First-principles data

When gaseous TeH(NEtMe) (name: (ethylmethylamido)hydridotellurium) is calculated with r2SCAN-D4//ωB97X-D3(BJ) (remark: not checked against measurements; the ion is at best metastable), the adiabatic ionization energy is 7.15 eV.
When a free-standing 0.75 nm thick (100) film of RuAl [Pm-3m] (5 atomic layers, both faces Al-terminated, with 5.6 F atoms/nm² adsorbed in an ordered layer on the top face) is calculated with PBEsol on rescaled r2SCAN geometries (remark: this method missed its lab check on elements' work functions), the work function (mean of the top and bottom faces) is 4.75 eV.
When the reaction Hf(NMe2)4 → Hf(NMe2)3* + NMe2* (Hf(NMe2)4 = tetrakis(dimethylamido)hafnium) at a full inhibitor layer of thiophene (bound by thiophene → C4H3S* + ½ H2; 4.7 per nm²), less one molecule per cell, on bare Cu(111) (1.48 nm² cell) is calculated with rev-vdW-DF2//r2SCAN+rVV10 (remark: not checked against measurements; a surface atom is drawn up, over an unknown barrier; the inhibitors move aside, over an unknown barrier), the reaction energy (from the separated reactants to the adsorbed products) is 1.18 eV.
We ran transition-state theory on rev-vdW-DF2//r2SCAN+rVV10 on the reaction O-SiMe3* + NH3 → O-H* + SiMe3(NH2) (inhibitor's displacement; following O-H* + SiMe3(NMe2) → O-SiMe3* + HNMe2; the grafted Si is bonded to one O of the surface) on hydroxylated (101) surface of α-cristobalite SiO2, 4.9 OH nm⁻², all single silanols (lateral cell area of 1.63 nm²) (remark: not checked against measurements; a higher saddle may lie on the way) and found that its log10 of the rate of crossing the barrier in s⁻¹ (from the gas at 1 Torr, per free site, 100 °C) is -13.4, its log10 of the rate of crossing the barrier in s⁻¹ (from the gas at 1 Torr, per free site, 200 °C) is -10.3, its log10 of the rate of crossing the barrier in s⁻¹ (from the gas at 1 Torr, per free site, 300 °C) is -8.2, its log10 of the rate of crossing the barrier in s⁻¹ (from the gas at 1 Torr, per free site, 400 °C) is -6.8, its log10 of the rate constant of crossing the barrier in s⁻¹ (from the adsorbed state, 100 °C) is -11.2 and its log10 of the rate constant of crossing the barrier in s⁻¹ (from the adsorbed state, 200 °C) is -6.4.
We ran PBE0-D3(BJ)//ωB97X-D3(BJ) on the gas-phase dissociation HfCl2(NEt2) → HfCl2 + NEt2 (remark: not checked against measurements) and found that its bond dissociation energy at 0 K is 4.08 eV.
We ran PBE0-D3(BJ)//ωB97X-D3(BJ) on the vapor-phase abstraction reaction of SiF4 with hydrogen atoms producing SiF3 and HF and found that its reaction enthalpy at 298 K is 108.4 kJ/mol.
When a (001)-oriented SrMoO3/P4mm-PbZr0.5Ti0.5O3/SrMoO3 heterostructure with SrO-terminated electrodes under short-circuit boundary conditions (17 cation planes thick, ending in (Zr,Ti)O2, ordered alloy, cubic perovskite SrMoO3 strained to fit the film, abrupt single-domain model, planes counted from the interface that the polarization points away from) is calculated with r2SCAN+rVV10 (remark: not checked against measurements), the out-of-plane polar cation-anion offset in cation plane 7 is 0.29 Å, the out-of-plane polar cation-anion offset in cation plane 8 is 0.38 Å, the out-of-plane polar cation-anion offset in cation plane 9 is 0.29 Å, the out-of-plane polar cation-anion offset in cation plane 10 is 0.38 Å, the out-of-plane polar cation-anion offset in cation plane 11 is 0.29 Å and the out-of-plane polar cation-anion offset in cation plane 12 is 0.39 Å.
When the reaction [Y(H2O)8]³⁺ + C4H4O6²⁻ ⇌ [Y(C4H4O6)(H2O)5]⁺ + 3 H2O in aqueous solution (ligand, in any protonation state: L-tartrate) is calculated with LC-ωPBE-D3(BJ)/SMD//B3LYP-D4 with no outer waters (remark: the same calculation in ωB97M-V/SMD missed its lab check; the method's mean absolute error on like measurements is 8.8 log units), the log10 of the binding constant at 25 °C is 13.2.
When the reaction H2S(g) → SH* + H* (dissociative adsorption) at the two atoms of one dimer (bare Si and bare Si) on otherwise Cl-terminated Si(001)-(2×1) (lateral cell area of 2.36 nm²) is calculated with r2SCAN+rVV10, the S-Si distance at the transition state (a bond that the reaction forms) is 2.31 Å, the H-Si distance at the transition state (a bond that the reaction forms) is 2.09 Å, the S-H distance at the transition state (a bond that the reaction breaks) is 1.52 Å and the lower bound on the transition state's imaginary frequency is 539 cm-1.
We ran PBE0-D3(BJ) on r2SCAN+rVV10 geometries on the reaction Si-H + H2 → Si-H + H2 of one molecule with one Si-H bond in Si44N62H26 supercell representing amorphous SiN:H with 20 at% H (attack at Si bearing 1 H and 3 N, leaving H attached to 1 Si, one 1.45 Å bond chosen as representative) (remark: barely checked against measurements; the glass is a bond-switching model; probably about 0.2 eV too low, to judge by coupled cluster on molecules; a higher saddle may lie on the way) and found that its transition-state energy (relative to the free gas and the empty glass) is 2.59 eV and its activation barrier (from the molecule's lowest state beside the bond) is 2.16 eV.
We ran r2SCAN+rVV10 on a free-standing (101) film of 4 cation layers cut from polar orthorhombic (Pca21) ZrO2 (polar axis c, 1×2 cell, with 1 × (O²⁻ added on the positive face and O²⁻ taken off on the negative face) per 74 Å² cell) (remark: not checked against measurements; it may have no barrier to the lower form; only metastable; the k-mesh can miss a band edge) and found that its ionisation energy (polarization's positive face) is 6.14 eV, its ionisation energy (polarization's negative face) is 6.18 eV, its electron affinity (polarization's positive face) is 2.70 eV, its electron affinity (polarization's negative face) is 2.74 eV and its calculated band gap (counting any surface states) is 3.44 eV.
We ran RPBE on r2SCAN geometries on Sc_Pt at the (111) intrinsic stacking fault in cubic Pt [Fm-3m, cubic] (remark: not checked against measurements) and found that its segregation energy (on the site nearest the fault plane, negative if bound) is -0.087 eV and its segregation energy (on the lowest site near the fault, negative if bound) is -0.107 eV.
We ran RPBE//rev-vdW-DF2 on H transfer from adsorbed CH3OH to adsorbed acac, giving Hacac* + CH3O*, on Ru(10-15) (Hacac: acetylacetone (enol), acac: acetylacetonate) (remark: a lower minimum lies just before the saddle) and found that its activation barrier from the separately adsorbed reactants is 0.42 eV.
When the 84 O atoms in a-In–Ga–Zn–O with cation ratio In:Ga:Zn = 1:3:6 (defect-free, melt-quenched sample 4) is calculated with r²SCAN (remark: not checked against measurements; a learned potential made the glass), the standard deviation over atoms of the initial-state O 1s shift is 0.39 eV, the lowest initial-state O 1s binding-energy shift (relative to their mean) is -0.69 eV and the highest initial-state O 1s binding-energy shift (relative to their mean) is 0.88 eV.
When CH3CH(CH)NC(CH3)NCH(CH)CH3 adsorbed on Co(0001) is calculated with rev-vdW-DF2, the shortest bond from adsorbate C to surface Co is 1.92 Å, the shortest bond from adsorbate N to surface Co is 1.97 Å, the longest C-C bond length within the adsorbate is 1.54 Å and the longest C-N bond length within the adsorbate is 1.49 Å.
When wurtzite ZnS doped with 16.7% Ca on the cation sites (0 GPa, Zn40Ca8S48 quasirandom supercell, single configuration, one polar domain) is calculated with r²SCAN (remark: not checked against measurements; functionals disagree widely), the piezoelectric constant e33 is 0.72 C/m².
When the 5-cation-layer unsupported (110) slab of polar Pmn2_1 HfO2 (Miller indices referred to a 3.4 × 5.1 × 3.8 Å cell, 4 H2O adsorbed per 47 Å² surface cell on each side) is calculated with one-shot HSE06 on r2SCAN+rVV10 orbitals and geometries (remark: this method missed its lab check; sensitive to the arrangement of H; the k-mesh can miss a band edge), the ionisation energy (from the bulk band edge, mean of both faces) is 6.59 eV.
When Nb on Al's site in Al3Sc [Pm-3m] (rich limits set by the pure elements or spontaneous vacancies, ignoring other compounds) is calculated with RPBE on r2SCAN geometries (remark: not checked against measurements), the solution energy (Al-rich, Nb from bulk Nb) is 0.88 eV and the solution energy (Sc-rich, Nb from bulk Nb) is 0.30 eV.
We ran HSE06 (relaxed in HSE06) + transition-state theory with r2SCAN prefactors on a V_O filled by one H in amorphous In-Zn-O, In:Zn = 1:2 (average over sites) (remark: a learned potential made the glass; not checked against measurements; in r2SCAN it would probably ionise first at some sites) and found that its log10 of the lowest-barrier hop's rate per second (charge +1, H moves among the metals, at 100 °C) is -8.5, its log10 of the lowest-barrier hop's rate per second (charge +1, H moves among the metals, at 250 °C) is -2.1 and its log10 of the lowest-barrier hop's rate per second (charge +1, H moves among the metals, at 400 °C) is 1.4.
We ran HSE06 (partly with r2SCAN force constants) + T-matrix on a substitutional oxygen impurity at the nitrogen site in wurtzite AlN [P63mc, hexagonal] (relaxed off-site O configuration, -1 charge state) (remark: not checked against measurements; the defect's scattering is probably a little low; a weak resonance can come from the cell's size) and found that its resonant phonon-scattering frequency is 2.3 THz.
We ran r2SCAN+rVV10 on a wurtzite AlN(0001) film sandwiched between Si-terminated CoSi2(001) electrodes under short-circuit conditions (8-cation-plane slab, CoSi2 of the fluorite type strained in plane to fit the ferroelectric, abrupt interfaces, no domain walls) (remark: not checked against measurements; an electrode reconstructed) and found that its out-of-plane zero-field polarization of the structure in the film's middle (counted from the layered hexagonal structure) is 138.3 μC/cm², its electric displacement field in the film's middle is 141.1 μC/cm² and its out-of-plane strain in the film's middle (relative to the bulk at the same in-plane lattice) is 0.3 %.
When the nearest metal to an H on metal at an O vacancy holding one H (charge +1) in a-In–Ga–Zn–O with cation ratio In:Ga:Zn = 2:1:1 is calculated with HSE06 ΔSCF on r2SCAN geometries (remark: not checked against measurements; a learned potential made the glass; without the cell's charged background, about 0.2 eV higher per unit of positive charge; some sites include a lasting rearrangement of the glass), the core-level In 3d binding-energy shift (relative to its element's mean in the defect-free film, mean over 7 sites where that is In) is 0.16 eV, the core-level In 3d binding-energy shift (relative to its element's mean in the defect-free film, lowest of 7 sites where that is In) is -0.15 eV, the core-level In 3d binding-energy shift (relative to its element's mean in the defect-free film, highest of 7 sites where that is In) is 0.37 eV, the core-level Zn 2p binding-energy shift (relative to its element's mean in the defect-free film, mean over 6 sites where that is Zn) is 0.43 eV, the core-level Zn 2p binding-energy shift (relative to its element's mean in the defect-free film, lowest of 6 sites where that is Zn) is 0.18 eV and the core-level Zn 2p binding-energy shift (relative to its element's mean in the defect-free film, highest of 6 sites where that is Zn) is 0.85 eV.
We ran HSE on a substitutional magnesium impurity at the zinc site in wurtzite ZnO and found that its only stable charge is 0.00 e.
We ran r2SCAN-D4//ωB97X-D3(BJ) on the gas-phase dissociative ionization e⁻ + MgH(NHMe) → Mg(NHMe) + H⁺ + 2 e⁻ (remark: not checked against measurements) and found that its thermochemical threshold energy at 0 K is 16.44 eV.